Calculated properties

BaAs₂F₈ (C2/m, monoclinic) was studied in r²SCAN+rVV10 shifted to the HSE06 gap, where its onset of direct absorption at 1 per μm equals 6.12 eV, its theoretical onset above band gap equals 0.02 eV, its onset of direct absorption at 10 per μm equals 6.57 eV, its direct absorption at 589 nm equals 0.00 per μm and its efficiency of an ideal solar cell 0.5 μm thick by direct absorption equals 0.0 %.
ZrPd15Bi4 (P4/mmm) was studied in DFT (r2SCAN), where its permittivity at 633 nm (ε1) equals -3.6 and its permittivity at 633 nm (ε2) equals 34.
Within DFT (r2SCAN), CrGa₁₂Al₆ (P-1, triclinic) is found to have a states at the Fermi level of 0.35 per eV per atom.
Within r²SCAN+rVV10, Ca2SeBr2 (P-3m1) is found to have an electron effective mass of 0.63 m_e.
C4H7CdIN2OS2 (P21/c) was studied in r²SCAN+rVV10, where its hole mass (along a) equals 0.39 m_e.
La₂AgZn₄Ge₃ (P-4m2, tetragonal) was studied in DFT (r2SCAN), where its permittivity at 633 nm (ε1) equals 4.5 and its permittivity at 633 nm (ε2) equals 25.
CeVSbO₆ (P-31c, trigonal) was studied in r²SCAN+U, where its shear modulus equals 60.5 GPa, its Young's modulus equals 162 GPa, its Poisson ratio equals 0.34, its density equals 5.92 g/cm³, its hydrostatic bulk modulus equals 164 GPa and its universal anisotropy index equals 0.75.
PtAu6In (Amm2) was studied in DFT (r2SCAN), where its theoretical band gap equals 0.00 eV.
Within DFT (r2SCAN), Y₂RhAl (P2₁/m, monoclinic) is found to have a unscreened plasma energy of free electrons of 3.12 eV, a least unscreened plasma energy over polarisations of 2.52 eV, a lowest plasmon of 13.37 eV, a plasmonic quality −ε1/ε2 at 633 nm of 0.60, a sunlight absorbed by an opaque piece of 38 % and a daylight through a 10 nm film of 35 %.
LaPt2In2 (I4/mmm) was studied in DFT (r2SCAN), where its formation energy equals -0.91 eV/atom.
Within DFT (r2SCAN), Ag₂OF₂ (C2/m, monoclinic) is found to have an electron density of states mass of 2.3 m_e, an effective density of conduction states at 300 K of 8.9e+19 per cm³, a distance to the next conduction band of its spin of 0.26 eV, a hole mass of 1.5 m_e, a hole density of states mass of 5.7 m_e and an effective density of valence states at 300 K of 3.4e+20 per cm³.
Within r²SCAN+rVV10, Cs₂Ca₂BiSb (P4mm, tetragonal) is found to have an electron density of states mass of 0.22 m_e, an effective density of conduction states at 300 K of 2.7e+18 per cm³, a distance to the next conduction band of 0.08 eV, a hole mass of 3.7 m_e, a hole density of states mass of 9.2 m_e and an effective density of valence states at 300 K of 7e+20 per cm³.